Compound	Space group	Case	Theory	Calculated band gap [eV]
TaCo₂Ni(0001)	R3̄m	18.5 Å thick	HSE06	0.00